CH3C(CH2)NC(ads) → CH3C(CH)NC(ads) + H(ads) on the Ni(111) surface
functional: harmonic transition-state theory on r2SCAN+rVV10//rev-vdW-DF2
remark: the same calculation in rev-vdW-DF2 missed its lab check on barriers
log10 of the forward rate constant in s⁻¹ at 200 °C: 7.4
log10 of the forward rate constant in s⁻¹ at 300 °C: 8.5
log10 of the forward rate constant in s⁻¹ at 400 °C: 9.4
log10 of the site-normalized backward rate constant in s⁻¹ at unit coverages, 300 °C: 5.8

CH3NCH(ads) → CH3N(ads) + CH(ads) on Al-terminated theta-CuAl2(001)
functional: harmonic transition-state theory on optB88-vdW//rev-vdW-DF2
remark: the same calculation in rev-vdW-DF2 missed its lab check on barriers
log10 of the forward rate constant in s⁻¹ at 200 °C: 2.9
log10 of the forward rate constant in s⁻¹ at 300 °C: 4.7
log10 of the forward rate constant in s⁻¹ at 400 °C: 6.0
log10 of the site-normalized backward rate constant in s⁻¹ at unit coverages, 300 °C: -6.7

SiH2I(ads) → SiH2(ads) + I(ads) on the Cu(111) surface
functional: harmonic transition-state theory on rev-vdW-DF2
remark: this method missed its lab check on barriers
log10 of the forward rate constant in s⁻¹ at 200 °C: 12.6
log10 of the forward rate constant in s⁻¹ at 300 °C: 12.6
log10 of the forward rate constant in s⁻¹ at 400 °C: 12.6
log10 of the site-normalized backward rate constant in s⁻¹ at unit coverages, 300 °C: 11.5

the reaction Al(CH3)* → Al* + CH3* on Mo(321)
functional: harmonic transition-state theory on RPBE//rev-vdW-DF2
log10 of the forward rate constant in s⁻¹ at 200 °C: 10.7
log10 of the forward rate constant in s⁻¹ at 300 °C: 11.0
log10 of the forward rate constant in s⁻¹ at 400 °C: 11.2
log10 of the site-normalized backward rate constant in s⁻¹ at unit coverages, 300 °C: 7.1

elementary step TaI5* + AlCl2* → TaI4* + AlCl2I* on Al-terminated Al3Ta(110)
functional: harmonic transition-state theory on r2SCAN+rVV10//rev-vdW-DF2
remark: the same calculation in rev-vdW-DF2 missed its lab check on barriers; a lower minimum lies just before the saddle
log10(k_f/s⁻¹) at 200 °C, per site at unit coverages: 13.0
log10(k_f/s⁻¹) at 300 °C, per site at unit coverages: 13.0
log10(k_f/s⁻¹) at 400 °C, per site at unit coverages: 12.8

Mo(OH)N* → MoON* + H* on the Mo/N-terminated β-Mo2N(001) surface
functional: harmonic transition-state theory on rev-vdW-DF2
remark: this method missed its lab check on barriers
log10 of the forward rate constant in s⁻¹ at 200 °C: 1.9
log10 of the forward rate constant in s⁻¹ at 300 °C: 3.8
log10 of the forward rate constant in s⁻¹ at 400 °C: 5.2
log10 of the site-normalized backward rate constant in s⁻¹ at unit coverages, 300 °C: 0.8

reaction Rh(acac)(cod)* → Rh(acac)* + cod* on Rh(111) precovered with 10.2 Si per nm², 1.57 nm² cell, acac: acetylacetonate, cod: 1,5-cyclooctadiene
functional: harmonic transition-state theory on optB88-vdW//rev-vdW-DF2
remark: the same calculation in rev-vdW-DF2 missed its lab check on clean surfaces' barriers; a bond is so stretched that an adsorbate may be little more than its pieces; an adsorbed state may be short-lived; the barrier may be far too high, as the path may not begin at the reactant's lowest pose; the surface itself rearranges; only an estimate, as no saddle converged; may be too fast, as any rise to the separated fragments isn't counted
log10 of the forward rate constant in s⁻¹ at 200 °C: -3.5
log10 of the forward rate constant in s⁻¹ at 300 °C: -0.5
log10 of the forward rate constant in s⁻¹ at 400 °C: 1.7

CHC(CH)O + O → CHC(C)O + OH reaction with all species adsorbed on Ru(10-15)
functional: harmonic transition-state theory on optB88-vdW//rev-vdW-DF2
remark: the same calculation in rev-vdW-DF2 missed its lab check on barriers
log10(k_f/s⁻¹) at 200 °C, per site at unit coverages: -3.2
log10(k_f/s⁻¹) at 300 °C, per site at unit coverages: -0.4
log10(k_f/s⁻¹) at 400 °C, per site at unit coverages: 1.6
log10 of the site-normalized backward rate constant in s⁻¹ at unit coverages, 300 °C: 0.9